Simulation summary

At the TASK level, a near-interface C dangling bond (three C–Si back bonds) in polar-face 4H-SiC/SiO2 after O addition (4H-SiC(000-1) C-face/SiO2, interface no. 2, 0.9 Å on the semiconductor side) (remark: one site in one model; a lower structure may be missing; the passivant also bonds to other atoms; the same calculation in HSE06 missed its lab check) shows a transition level above valence band of 4H-SiC (0/-1) of 1.72 eV.